First-principles data

With GAM, we obtain for Ta2CrRu (Fm-3m) (remark: without LO-TO splitting) an ω_max(Γ) of 283 cm^-1.